[HSE] Ti2HfBaO7 (Imma), P = 4 GPa: theoretical energy band gap = 4.13 eV
[r²SCAN] Ga2PSb (P3m1), on the lattice of Al2PSb: density of states N(E) averaged over approximately EF ± 0.2 eV = 0.023 states/eV per atom
[GGA-PBEsol] LuAP (R3c) (remark: doubtful): formation energy per atom = -3.47 eV atom⁻¹
[GGA-PBEsol] GaAlNSb (P3m1): formation energy per atom = 0.03 eV atom⁻¹
[GGA-PBEsol] cadmium hafnate (R3c): static dielectric constant = 25.1
[PET-OMat-S (machine-learned potential)] PbHgAuP2 (Cm): average volume per atom = 23.7 Å3/atom
[LDA] PbCd3Se4 (R3m): hole effective mass (harmonic mean over directions) = 0.623 m_0
[GGA-PBEsol] RuCoAl (Cmcm): maximum distance from Ru to its first-shell neighbors = 2.980 Å
[GGA-PBE] TiGeO4 (P-4m2), lattice fixed to that of HfGeO4: theoretical energy band gap = 1.10 eV
[PBE0@PBE] Al2In3Sb5 (Imm2): theoretical energy band gap = 1.42 eV
[PET-OMat-S (machine-learned potential)] WZrK2O6 (P4/mmm), P = 9 GPa: average volume per atom = 13.0 Å3/atom
[PET-OMat-S+D3(BJ) (machine-learned potential)] AlInSb2 (P-4m2): bulk modulus K = 45 GPa
[revTPSS] cubic perovskite VSrO3 (remark: doubtful): magnetization M = 0.07 μ_B/atom
[HSE03] SnMgS2 (P-6m2): theoretical energy band gap = 0.30 eV
[PBE+D3(BJ)] zirconium(IV) chloride (P2/c), -2.4% [100] uniaxial strain (remark: without LO-TO splitting): highest-frequency Γ mode without LO–TO splitting = 397 1/cm
[AM05] Al2ScN3 (P3m1), -1% (0001) biaxial strain: average volume per atom = 11.6 Å3/atom